r²SCAN predicts that Pd5TlAs in P4/mmm has an E_form of -0.4 eV per atom.